[r2SCAN] Cr2V3N3 (space group I4/mmm), no spin: crystal density = 6.61 g/cm^3, cohesive energy per atom = 5.27 eV atom⁻¹, density of states at the Fermi level = 0.71 per eV per atom
[r2SCAN+rVV10] Al5 As4 P1 (space group I-4m2): crystal density = 3.51 g/cm^3, decomposition energy ΔE_d (compound minus competing phases) = 275 meV/atom, cohesive energy per atom = 3.81 eV atom⁻¹, density of states at the Fermi level = 0.14 per eV per atom
[r2SCAN] monazite-type calcium selenate: crystal density = 3.87 g/cm^3, decomposition energy ΔE_d (compound minus competing phases) = 8 meV/atom, cohesive energy per atom = 4.47 eV atom⁻¹ [observed: CaSeO4 (tetragonal, I41/a): density = 3.93 g/cm³]
[r2SCAN] N24 Si17 V1 (space group Pm): crystal density = 3.24 g/cm^3, decomposition energy ΔE_d (compound minus competing phases) = 31 meV/atom, cohesive energy per atom = 5.98 eV atom⁻¹
[r2SCAN] CoGe2 (space group Cmce): crystal density = 8.00 g/cm^3, decomposition energy ΔE_d (compound minus competing phases) = 60 meV/atom, cohesive energy per atom = 4.17 eV atom⁻¹, density of states at the Fermi level = 0.33 per eV per atom [observed: CoGe2 (face-centered orthorhombic): density = 7.5 g/cm³]
[r2SCAN] Cd1 Hg1 Mn2 (space group Fm-3m): crystal density = 9.76 g/cm^3, decomposition energy ΔE_d (compound minus competing phases) = 55 meV/atom, cohesive energy per atom = 1.94 eV atom⁻¹, density of states at the Fermi level = 0.43 per eV per atom
[r2SCAN] monoclinic HfO2 (space group P21/c): crystal density = 10.10 g/cm^3, cohesive energy per atom = 7.82 eV atom⁻¹ [observed: density = 10.108 g/cm³ (monoclinic, baddeleyite type, 298 K, X-ray density), cohesive energy = 7.6959 eV per atom (monoclinic, 0 K)]
[PBEsol] SrAu5Al2As (space group Pmma): crystal density = 11.52 g/cm^3, density of states at the Fermi level = 0.28 per eV per atom
[r2SCAN+rVV10] Mo3 N5 Si1 Sn1 (space group P-3): crystal density = 7.14 g/cm^3, decomposition energy ΔE_d (compound minus competing phases) = 78 meV/atom, cohesive energy per atom = 5.72 eV atom⁻¹, density of states at the Fermi level = 0.23 per eV per atom
[r2SCAN+rVV10] MoSe (space group C2/m): crystal density = 7.51 g/cm^3, decomposition energy ΔE_d (compound minus competing phases) = 85 meV/atom, cohesive energy per atom = 4.83 eV atom⁻¹, density of states at the Fermi level = 0.19 per eV per atom
[r2SCAN] B3 Nb2 Rh2 (space group C2/c): crystal density = 8.95 g/cm^3, decomposition energy ΔE_d (compound minus competing phases) = 116 meV/atom, cohesive energy per atom = 6.62 eV atom⁻¹, density of states at the Fermi level = 0.50 per eV per atom
[r2SCAN] VZn3 (space group Pm-3m), no spin: crystal density = 7.59 g/cm^3, cohesive energy per atom = 2.35 eV atom⁻¹, density of states at the Fermi level = 0.45 per eV per atom